DFT results

formula & case & method & result \\
\hline
fifth transition state in the aqueous cleavage of the Si-N bond of Si(NH2)3-NHSiF3 (a cluster model of silicon nitride) by water (helped by H3PO4) & 3 further explicit waters, etchant at 1 mol/L, associative path; at this point: H transfer & ωB97M-V/SMD//B3LYP-D4 & Wiberg index of the scissile Si–N bond to the leaving group 0.40; IAO charge on the central Si atom 1.75 e; leaving-nitrogen IAO charge -1.00 e \\
the sixth intermediate in the aqueous cleavage of the Si-N bond of Si(NHSiH3)2F-NHSiH3 (a cluster model of silicon nitride) by water (helped by H2SO4) & 3 further explicit waters, etchant at 1 mol/L, its parts already together, associative path; at this point: adduct & ωB97M-V/SMD//B3LYP-D4 & Wiberg index of the scissile Si–N bond to the leaving group 0.83; IAO charge on the central Si atom 1.81 e; leaving-nitrogen IAO charge -1.17 e; Wiberg bond order of the new Si–O bond 0.69 \\
intermediate in the aqueous cleavage of the Si-N bond of Si(OH)3-NHSiF3 (a cluster model of silicon nitride) by water & 3 further explicit waters, in pure water, associative path; at this point: adduct & ωB97M-V/SMD//B3LYP-D4 & Wiberg index of the scissile Si–N bond to the leaving group 0.56; IAO charge on the central Si atom 1.84 e; leaving-nitrogen IAO charge -1.22 e \\
fourth intermediate in the aqueous cleavage of the Si-N bond of Si(NHSiH3)(NH2)2-NH2 (a cluster model of silicon nitride) by HF with H3O⁺ & 3 further explicit waters, etchant at 1 mol/L, its parts already together, associative path; at this point: adduct & ωB97M-V/SMD//B3LYP-D4 & Wiberg index of the scissile Si–N bond to the leaving group 0.45; IAO charge on the central Si atom 1.78 e; leaving-nitrogen IAO charge -0.76 e \\
the first transition state in the aqueous cleavage of the Si-N bond of Si(SiH3)(NH2)2-NHSiH3 (a cluster model of silicon-rich nitride) by OH⁻ & 3 further explicit waters, etchant at 1 mol/L, associative path; at this point: Si-O forms & ωB97M-V/SMD//B3LYP-D4 & Wiberg index of the scissile Si–N bond to the leaving group 0.77; IAO charge on the central Si atom 1.37 e; leaving-nitrogen IAO charge -1.17 e; Wiberg bond order (WBO) of the forming silicon–oxygen bond 0.18 \\
fourth intermediate in the aqueous cleavage of the Si-N bond of Si(NH2)2(OH)-NHSiH3 (a cluster model of silicon nitride) by F⁻ with NH4⁺ & 3 further explicit waters, etchant at 1 mol/L, its parts already together, associative path; at this point: adduct & ωB97M-V/SMD//B3LYP-D4 & Wiberg index of the scissile Si–N bond to the leaving group 0.43; IAO charge on the central Si atom 1.79 e; leaving-nitrogen IAO charge -0.95 e; Wiberg bond order of the new Si–F bond 0.54 \\
first transition state in the aqueous cleavage of the Si-N bond of Si(OSiH3)3-NHSiH3 (a cluster model of silicon oxynitride) by HF & 3 further explicit waters, etchant at 1 mol/L, associative path; at this point: Si-F forms and H transfer & ωB97M-V/SMD//B3LYP-D4 & Wiberg index of the scissile Si–N bond to the leaving group 0.75; IAO charge on the central Si atom 1.85 e; leaving-nitrogen IAO charge -1.17 e; Wiberg bond order (WBO) of the forming silicon–fluorine bond 0.22 \\
second intermediate in the aqueous cleavage of the Si-N bond of Si(OH)3-NH2 (a cluster model of silicon nitride) by F⁻ & 3 further explicit waters, etchant at 1 mol/L, associative path; at this point: adduct & ωB97M-V/SMD//B3LYP-D4 & Wiberg index of the scissile Si–N bond to the leaving group 0.42; IAO charge on the central Si atom 1.89 e; leaving-nitrogen IAO charge -0.78 e; Wiberg bond order of the new Si–F bond 0.49 \\
first transition state in the aqueous cleavage of the Si-N bond of SiF3-NHSiH3 (a cluster model of silicon nitride) by F⁻ with NH4⁺ & 3 further explicit waters, etchant at 1 mol/L, its parts already together, associative path; at this point: Si-F forms & ωB97M-V/SMD//B3LYP-D4 & Wiberg index of the scissile Si–N bond to the leaving group 0.86; IAO charge on the central Si atom 2.06 e; leaving-nitrogen IAO charge -1.22 e; Wiberg bond order (WBO) of the forming silicon–fluorine bond 0.04 \\
first saddle point on the pathway for aqueous-phase Si–N cleavage by H3PO4 in a Si(NH2)3–NHSi(NH2)3 cluster representing silicon nitride & 3 further explicit waters, etchant at 1 mol/L, associative path; at this point: Si-O forms & ωB97M-V/SMD//B3LYP-D4 & Wiberg index of the scissile Si–N bond to the leaving group 0.79; IAO charge on the central Si atom 1.76 e; leaving-nitrogen IAO charge -1.18 e; Wiberg bond order (WBO) of the forming silicon–oxygen bond 0.11 \\
third transition state for Si–N bond cleavage by aqueous H2F3⁻ in the silicon nitride cluster model Si(NH2)3-N(SiH3)2 & 3 further explicit waters, etchant at 1 mol/L, associative path; at this point: Si-N breaks & ωB97M-V/SMD//B3LYP-D4 & Wiberg index of the scissile Si–N bond to the leaving group 0.21; IAO charge on the central Si atom 1.81 e; leaving-nitrogen IAO charge -1.16 e \\
the sixth transition state in the aqueous cleavage of the Si-N bond of Si(NHSiH3)2(NH2)-NH2 (a cluster model of silicon nitride) by water (helped by H3PO4) & 3 further explicit waters, etchant at 1 mol/L, associative path; at this point: Si-N breaks & ωB97M-V/SMD//B3LYP-D4 & Wiberg index of the scissile Si–N bond to the leaving group 0.15; IAO charge on the central Si atom 1.78 e; leaving-nitrogen IAO charge -0.83 e \\
first activated complex in the rupture of the Si-N bond of the SiBN model cluster Si(OH)3-NHBH2 by the F⁻ anion in aqueous medium & 3 further explicit waters, etchant at 1 mol/L, associative path; at this point: Si-F forms & ωB97M-V/SMD//B3LYP-D4 & Wiberg index of the scissile Si–N bond to the leaving group 0.66; IAO charge on the central Si atom 1.88 e; leaving-nitrogen IAO charge -0.96 e; Wiberg bond order (WBO) of the forming silicon–fluorine bond 0.23 \\
second intermediate (IM2) in the aqueous-phase, H3PO4-promoted hydrolysis of the Si-N bond of silicon nitride modeled as the cluster Si(OH)3-NH2 & 3 further explicit waters, etchant at 1 mol/L, associative path; at this point: adduct & ωB97M-V/SMD//B3LYP-D4 & Wiberg index of the scissile Si–N bond to the leaving group 0.42; IAO charge on the central Si atom 1.86 e; leaving-nitrogen IAO charge -0.76 e \\
the first transition state in the aqueous cleavage of the Si-N bond of Si(OH)3-NH2 (a cluster model of silicon nitride) by F⁻ & 2 further explicit waters, etchant at 1 mol/L, associative path; at this point: Si-F forms & ωB97M-V/SMD//B3LYP-D4 & Wiberg index of the scissile Si–N bond to the leaving group 0.74; IAO charge on the central Si atom 1.88 e; leaving-nitrogen IAO charge -1.02 e; Wiberg bond order (WBO) of the forming silicon–fluorine bond 0.17 \\
first intermediate in the wet etching of silicon nitride by HF2⁻(aq), modeled as Si-N bond breaking in the Si(NH2)2F-NHSiH3 cluster & 3 further explicit waters, etchant at 1 mol/L, associative path; at this point: adduct & ωB97M-V/SMD//B3LYP-D4 & Wiberg index of the scissile Si–N bond to the leaving group 0.78; IAO charge on the central Si atom 1.86 e; leaving-nitrogen IAO charge -1.18 e \\
second intermediate minimum along the reaction coordinate for Si–N scission by H3PO4 in the water-solvated silicon nitride model cluster Si(NH2)3-NHSi(OH)3 & 3 further explicit waters, etchant at 1 mol/L, associative path; at this point: adduct & ωB97M-V/SMD//B3LYP-D4 & Wiberg index of the scissile Si–N bond to the leaving group 0.45; IAO charge on the central Si atom 1.76 e; leaving-nitrogen IAO charge -0.96 e; Wiberg bond order of the new Si–O bond 0.72 \\
first intermediate in the aqueous cleavage of the Si-N bond of Si(OH)3-NHSiH3 (a cluster model of silicon nitride) by OH⁻ with N(CH3)4⁺ & 3 further explicit waters, etchant at 1 mol/L, its parts already together, associative path; at this point: adduct & ωB97M-V/SMD//B3LYP-D4 & Wiberg index of the scissile Si–N bond to the leaving group 0.72; IAO charge on the central Si atom 1.81 e; leaving-nitrogen IAO charge -1.18 e \\
third intermediate in the aqueous cleavage of the Si-N bond of Si(NH2)3-N(CH3)2 (a cluster model of SiCN) by water (helped by H3PO4) & 3 further explicit waters, etchant at 1 mol/L, associative path; at this point: adduct & ωB97M-V/SMD//B3LYP-D4 & Wiberg index of the scissile Si–N bond to the leaving group 0.43; IAO charge on the central Si atom 1.71 e; leaving-nitrogen IAO charge -0.47 e \\
second transition state for Si-N bond cleavage in the silicon nitride cluster model Si(NH2)2F-NHSiH3 by HF in water & 1 further explicit water, etchant at 1 mol/L, associative path; at this point: 2 H transfers & ωB97M-V/SMD//B3LYP-D4 & Wiberg index of the scissile Si–N bond to the leaving group 0.54; IAO charge on the central Si atom 1.88 e; leaving-nitrogen IAO charge -1.00 e \\
third transition state in the aqueous cleavage of the Si-N bond of Si(NH2)3-NHCH3 (a cluster model of SiCN) by F⁻ & 3 further explicit waters, etchant at 1 mol/L, associative path; at this point: Si-N breaks & ωB97M-V/SMD//B3LYP-D4 & Wiberg index of the scissile Si–N bond to the leaving group 0.06; IAO charge on the central Si atom 1.84 e; leaving-nitrogen IAO charge -0.69 e \\
second intermediate in the aqueous cleavage of the Si-N bond of Si(NH2)3-NHSi(OH)3 (a cluster model of silicon nitride) by F⁻ & 3 further explicit waters, etchant at 1 mol/L, associative path; at this point: adduct & ωB97M-V/SMD//B3LYP-D4 & Wiberg index of the scissile Si–N bond to the leaving group 0.73; IAO charge on the central Si atom 1.76 e; leaving-nitrogen IAO charge -1.22 e; Wiberg bond order of the new Si–F bond 0.47 \\
the fourth intermediate in the aqueous cleavage of the Si-N bond of Si(NH2)2F-NHSiH3 (a cluster model of silicon nitride) by two HF & 3 further explicit waters, etchant at 1 mol/L, its parts already together, associative path; at this point: adduct & ωB97M-V/SMD//B3LYP-D4 & Wiberg index of the scissile Si–N bond to the leaving group 0.43; IAO charge on the central Si atom 1.88 e; leaving-nitrogen IAO charge -0.92 e \\
third intermediate in the aqueous cleavage of the Si-N bond of Si(NH2)3-N(CH3)SiH3 (a cluster model of SiCN) by HF with H3O⁺ & 3 further explicit waters, etchant at 1 mol/L, its parts already together, associative path; at this point: adduct & ωB97M-V/SMD//B3LYP-D4 & Wiberg index of the scissile Si–N bond to the leaving group 0.66; IAO charge on the central Si atom 1.77 e; leaving-nitrogen IAO charge -1.02 e \\